When PaSrLi2Cl8 (space group No. 65) is calculated with r2SCAN+rVV10, the sizes of spin moments (with spin-orbit coupling, Pa) is 0.85 μB and the net spin moment (with spin-orbit coupling) is 0.93 μB per formula unit. We ran r2SCAN+rVV10 on VHfTe4 (space group No. 12) and found that its sizes of spin moments (with spin-orbit coupling, V) is 1.79 μB. We ran r2SCAN+U on NpGaNaO5 (space group No. 15) and found that its sizes of spin moments (with spin-orbit coupling, Np) is 0.97 μB. When LiSr2PuO6 (space group P21/c) is calculated with r2SCAN+U, the sizes of spin moments (with spin-orbit coupling, Pu) is 1.12 μB. When Fr3AgF6 (space group C2/m) is calculated with DFT (r2SCAN), the sizes of spin moments (with spin-orbit coupling, Ag) is 0.94 μB and the sizes of spin moments (with spin-orbit coupling, F) is 0.16 μB. When KFeIrO6 (space group C2) is calculated with r2SCAN+U, the sizes of spin moments (with spin-orbit coupling, Fe) is 3.18 μB and the sizes of spin moments (with spin-orbit coupling, Ir) is 0.57 μB. We ran DFT (r2SCAN) on Ta2FeRu5B2 (space group P4/mbm) and found that its sizes of spin moments (with spin-orbit coupling, Fe) is 3.23 μB. When CrHfSi (space group No. 62) is calculated with DFT (r2SCAN), the sizes of spin moments (with spin-orbit coupling, Cr) is 2.52 μB. When Sr2UN3 (space group Fddd) is calculated with DFT (r2SCAN), the sizes of spin moments (with spin-orbit coupling, U) is 0.87 μB. When CoPt6Zn5 (space group Immm) is calculated with DFT (r2SCAN), the sizes of spin moments (with spin-orbit coupling, Co) is 2.21 μB. We ran DFT (r2SCAN) on Au2PtPd2Mn2 (space group No. 12) and found that its sizes of spin moments (with spin-orbit coupling, Mn) is 4.14 μB. When Ga3Cm(BO3)4 (space group No. 155) is calculated with DFT (r2SCAN), the sizes of spin moments (with spin-orbit coupling, Cm) is 6.29 μB and the net spin moment (with spin-orbit coupling) is 6.84 μB per formula unit. When AuInCrTe3 (space group Cmcm) is calculated with r2SCAN+rVV10, the sizes of spin moments (with spin-orbit coupling, Cr) is 3.28 μB. We ran r2SCAN+rVV10 on NpCl4 (space group No. 141) and found that its sizes of spin moments (with spin-orbit coupling, Np) is 2.71 μB and its net spin moment (with spin-orbit coupling) is 2.86 μB per formula unit. When Bi2RhCa (space group No. 129) is calculated with r2SCAN+rVV10, the sizes of spin moments (with spin-orbit coupling, Rh) is 0.30 μB and the net spin moment (with spin-orbit coupling) is 0.33 μB per formula unit. We ran DFT (r2SCAN) on Pd3Pt (space group Cmmm) and found that its sizes of spin moments (with spin-orbit coupling, Pd) is 0.33 μB, its sizes of spin moments (with spin-orbit coupling, Pt) is 0.32 μB and its net spin moment (with spin-orbit coupling) is 1.26 μB per formula unit.